DFT results

CsYFe2O8 [P-3m1]
functional: the learned potential PET-OMATPES, at its own relaxed structure and not DFT's
MLIP-relaxed volume: 19.37 Å3/atom
ML-potential energy of formation for structures optimised with the same potential: -1.662 eV atom⁻¹
formation energy with respect to competing phases, with relaxations and energies from the same ML interatomic potential: 121 meV atom⁻¹

Tl2Mg(CO3)2 [R-3m]
functional: r²SCAN+rVV10
V/N: 13.5 Å3/atom